Q: What does DD-PBE0 on HSE06 geometries give for the F(O)-N(O) complex in anatase TiO2 (+1 charge state, S = 1/2, symmetry close to Cs) (remark: this charge is never the stable one)?
A: The net spin on all the F atoms is 0.00 electrons, the net spin on all the N atoms is 0.83 electrons, the net spin on all the O atoms is 0.20 electrons and the net spin on all the Ti atoms is -0.03 electrons.

Task: estimate the DD-PBE0 on HSE06 geometries result for the F(O)-Sr(Hf) complex in m-HfO2 (defect charge 0, S = 1/2, O position (3 × Hf, d_avg = 2.08 Å), ~C1 point symmetry) (remark: this charge is never the stable one).
Answer: net spin on all the F atoms 0.00 electrons, net spin on all the Hf atoms -0.03 electrons, net spin on all the O atoms 1.01 electrons and net spin on all the Sr atoms 0.02 electrons

Q: What does r2SCAN on HSE06 geometries give for F on O's site next to Si on Hf's site in HfSiO4 (space group I41/amd) (charge +2, spin 1/2, about C1 symmetry)?
A: The net spin on all the F atoms is 0.00 electrons, the net spin on all the Hf atoms is -0.01 electrons, the net spin on all the O atoms is 1.04 electrons and the net spin on all the Si atoms is -0.02 electrons.

Task: estimate the HSE06 result for the F(O)-N(O) complex in cubic Y2O3 (space group Ia-3) (q = -1, S = 1/2, approximately C1 symmetry) (remark: this charge is never the stable one).
Answer: net spin on all the F atoms 0.10 electrons, net spin on all the N atoms 0.00 electrons, net spin on all the O atoms 0.34 electrons and net spin on all the Y atoms 0.56 electrons

Q: What does PBEsol on HSE06 geometries give for the F(O)-La(Zr) complex in m-ZrO2 (defect charge +1, S = 1/2, O position (3 × Zr, d_avg = 2.09 Å), ~C1 point symmetry) (remark: a lower, rearranged state exists)?
A: The net spin on all the F atoms is 0.00 electrons, the net spin on all the La atoms is 0.03 electrons, the net spin on all the O atoms is 0.99 electrons and the net spin on all the Zr atoms is -0.02 electrons.

Q: What does HSE06 give for the F(O)-Mg(Ga) complex in β-Ga2O3 (space group C2/m) (charge state +1, S = 1/2, at the O site coordinated by 3 Ga (mean bond length 1.91 Å) and the Ga site coordinated by 6 O (mean bond length 2.00 Å), approximately C1 symmetry)?
A: The net spin on all the F atoms is 0.00 electrons, the net spin on all the Ga atoms is -0.01 electrons, the net spin on all the Mg atoms is 0.00 electrons and the net spin on all the O atoms is 1.02 electrons.

Task: estimate the PBEsol on HSE06 geometries result for F on O's site next to Y on Zr's site in HfZrO4 (space group Pc) (polar orthorhombic phase, Hf and Zr in alternate (001) planes, charge -1, spin 1/2, on the O site with 1 Hf and 2 Zr at a mean 2.11 Å, about C1 symmetry) (remark: this charge is never the stable one).
Answer: net spin on all the F atoms 0.01 electrons, net spin on all the Hf atoms 0.14 electrons, net spin on all the O atoms 0.30 electrons, net spin on all the Y atoms 0.00 electrons and net spin on all the Zr atoms 0.55 electrons